Calculated properties

When R-3m Bi2Se3(0001) on Fd-3m Si(111) is calculated with r²SCAN+rVV10, the shortest distance across is 2.31 Å.

When P4/mmm TiAlN2(001) [rock salt (100)] on I4/m Ba2CaWO6(001) is calculated with r²SCAN+rVV10, the shortest distance across is 1.97 Å and the interface dipole is -1.84 eV.

We ran r²SCAN+rVV10 on CdP2(100) [Pna2_1] covered by Ca(110) [Fm-3m] and found that its shortest distance across is 2.76 Å and its interface dipole is -0.48 eV.

When Fm-3m ThGe(100) on Pnnm FeP2(001) is calculated with r²SCAN+rVV10, the shortest distance across is 2.38 Å and the interface dipole is -1.09 eV.